At the SCAN+rVV10 level, a neutral O vacancy in Ti<sub>6</sub>Al<sub>2</sub>O in Fm-3m, cubic (36-atom simulation cell, with respect to the elemental phases) (remark: doubtful: it includes the strain energy of another functional's geometry) shows a formation energy of 6.31 eV. According to LDA, TiNi<sub>2</sub>Al<sub>5</sub>(100) in I4/mmm, tetragonal (7.8 Å thick film) has a work function of 4.57 eV. According to HISS+SOC, a (100)-oriented film of K<sub>2</sub>CdGeSe<sub>4</sub> (approximately 8 Å thick, indexed in the ordered unit cell, with Te on the outermost Se sites) has a calculated smallest direct gap of 2.419 eV. At the HSE12s level, anticotunnite Li<sub>2</sub>O(001) (11.7 Å thick film) shows an ionization potential of 4.93 eV.